First-principles data

Formula & Symmetry & Functional & Remark & Formation energy per atom [eV atom⁻¹] \\
\hline
ZrCuGe & P4/nmm & BEEF-vdW & doubtful: it includes the strain energy of another functional's geometry & -0.55 \\